Calculated properties

r2SCAN+rVV10 run on C₆H₆LiNO₄ (P2₁/c) finished: pressure coefficient of the band gap dE_g/dP = -91.2 meV/GPa, computed ∂Eg/∂(ln V) = 2.06 eV, computed change in the smallest direct energy gap per unit volumetric strain = 1.68 eV, bulk modulus −V(∂P/∂V) = 22.6 GPa
r2SCAN shifted to the HSE06 gap run on FeCo₅S₈ (F-43m) finished: direct optical absorption coefficient α at λ = 589 nm = 18 per μm, ideal solar cell efficiency for a 0.5 μm thick absorber with direct absorption only = 14.3 %
r2SCAN run on AlScY (Cmcm) finished: E_form = -0.32 eV atom⁻¹
r2SCAN run on AgPd₁₄Rh (Amm2) finished: net magnetization = 0.33 T, P(EF) = -69 %